Computed values

crystal	symmetry	method	result	observed
Ti6InBi	Amm2	GGA-PBEsol	magnetization M 0.0 Bohr magnetons per atom	-
Y3Ga5O12	Ia-3d	r²SCAN	ε_elec from r2SCAN 3.84	electronic permittivity 3.72 (garnet)